## amorphous SiO2 with a surface OH density of 4.1 nm⁻², band of the scissor of SiH2 bonded to two O (one mode per cell) at the reacting site after the step O-H* + O-SiH3* → (O)2SiH2* + H2 (earlier: SiH3(NiPr2) binds at O-H and loses NiPr2 as HNiPr2), 1.5 nm² supercell
PBEsol results
remark: such values missed their lab check in r2SCAN+rVV10; one small patch, and a learned potential made the glass; the product may have lower forms
harmonic normal-mode frequency: 948 cm^-1

## 4H-SiC, C_i, 4H polytype, charge 0, Cs symmetry, local vibrational mode: the highest of 4, mainly a stretch of C-C
PBEsol at r2SCAN's lattice results
remark: the ground state's spin is unsure
mode frequency (harmonic): 1467 cm^-1

## Si(100)-(2×1), with one H on each dimer atom, loss peak (mostly the Si-H stretch of SiH bonded to three Si) in the infrared difference spectrum (after less before, reacting groups only, field normal to the surface, 20 cm-1 line width) of the step Si-H* + HfCp(NMe2)3 → Si-Hf(C5H5)(NMe2)2* + HNMe2, 1.2 nm² cell
r2SCAN+rVV10 results
remark: the product may have lower forms
harmonic normal-mode frequency: 2157 cm^-1

## W(110), with half a layer of O in threefold hollows (2×1), band of the antisymmetric W-O stretch of O bonded to three W (the higher in wavenumber of 2 such; 8 modes per cell), 1.1 nm² supercell
PBEsol results
remark: such values missed their lab check in r2SCAN+rVV10
ω_harm (intensity-weighted mean): 435 cm^-1

## amorphous HfO2 with a surface OH density of 6.7 nm⁻², band of the bend of OH bonded to two Hf (the 5th highest in wavenumber of 5 such; one mode per cell), 1.2 nm² supercell
PBEsol results
remark: such values missed their lab check in r2SCAN+rVV10; one small patch, and a learned potential made the glass
harmonic normal-mode frequency: 650 cm^-1

## gaseous B(SH), name: (sulfanyl)boron
ωB97X-D3(BJ) results
harmonic vibrational frequency of mode 1 of 3 (ascending order): 580 cm^-1
harmonic vibrational frequency of mode 2 of 3 (ascending order): 809 cm^-1
harmonic vibrational frequency of mode 3 of 3 (ascending order): 2699 cm^-1

## AlN(10-10) passivated with one NH2 group on every outermost Al and one H atom on every outermost N, band of the bend of NH bonded to three Al (the higher in wavenumber of 2 such; 2 modes per cell) at the reacting site before the step N-H* + HfCl4 → N-HfCl3* + HCl, 0.9 nm² supercell
HSE06-D3(BJ) results
ω_harm (intensity-weighted mean): 1019 cm^-1

## α-Al2O3(0001) (hydroxylated, bridging OH: 15.3 nm⁻²), band of the Al-O stretch of OH bonded to two Al and Hf (mixed with the motion of the slab's own bonds; Hf-O stretch of OH bonded to Hf; one mode per cell) at the reacting site after the step O-HfCl3* + H2O → O-HfCl2(OH)* + HCl (earlier: HfCl4 binds at O-H and loses Cl as HCl), 1.4 nm² supercell
PBEsol results
remark: such values missed their lab check in r2SCAN+rVV10; the product may have lower forms; less sure, as it couples to atoms that were held
harmonic normal-mode frequency: 625 cm^-1

## β-Si3N4(0001) with 6.0 NH2/nm² and 6.0 NH/nm², band of the rock of NH2 bonded to Si (one mode per cell) at the reacting site after the step N-H* + SiH3(NiPr2) → N-SiH3* + HNiPr2, 1.5 nm² supercell
r2SCAN+rVV10 results
remark: such values missed their lab check in r2SCAN+rVV10; the product may have lower forms; less sure, as it couples to atoms that were held
harmonic normal-mode frequency: 852 cm^-1
harmonic wavenumber with deuterium substituted for hydrogen: 645 cm^-1

## uncovered (0001) face of ruthenium, band of the skeletal bend at N bonded to two C and two Ru (mixed with the antisymmetric Ru-N stretch of N bonded to two C and two Ru; skeletal bend at Ru bonded to N and 9 Ru; the 2nd highest in wavenumber of 3 such; one mode per cell) at the reacting site before the step NMe2* + H* → HNMe2 (earlier: HNMe2 dissociates at a bond to H), 1.0 nm² supercell
PBEsol results
remark: such values missed their lab check in r2SCAN+rVV10
harmonic normal-mode frequency: 418 cm^-1

## Ge(001)-(2×1):H surface, band of the bend of GeH bonded to two Ge (mixed with the bend of H bonded to two Ge; the lower in wavenumber of 2 such; one mode per cell) at the reacting site after the step H* + H* → H2(g) (with both atoms from the first of two neighbouring top atoms that aren't dimerised (GeH-H and GeH-H); each site atom also has an outer H), 2.6 nm² supercell
rev-vdW-DF2 results
remark: the product may have lower forms
harmonic normal-mode frequency: 335 cm^-1

## GaN(10-10), with one F on each top Ga and one H on each top N, band of the N-H stretch of hydrogen-bonded NH bonded to three Ga (6 modes per cell), 1.0 nm² supercell
PBEsol results
ω_harm (intensity-weighted mean): 3258 cm^-1

## gaseous CClBrI⁻, singlet, anion of: bromochloroiodomethyl radical
ωB97X-D3(BJ) results
harmonic vibrational frequency of mode 1 of 6 (ascending order): 126 cm^-1
harmonic vibrational frequency of mode 2 of 6 (ascending order): 163 cm^-1
harmonic vibrational frequency of mode 3 of 6 (ascending order): 233 cm^-1
harmonic vibrational frequency of mode 4 of 6 (ascending order): 459 cm^-1
harmonic vibrational frequency of mode 5 of 6 (ascending order): 511 cm^-1
harmonic vibrational frequency of mode 6 of 6 (ascending order): 588 cm^-1

## cubic diamond (C), H_i–Va_C, charge -1, C3v symmetry, local vibrational mode: the highest of 2, mainly a stretch of C-H
PBEsol at r2SCAN's lattice results
mode frequency (harmonic): 2927 cm^-1